- ZrSnSe4, Ga substituting for Sn in a sheet, 25% Ga: optB86b-vdW E_vac − EF 6.17 eV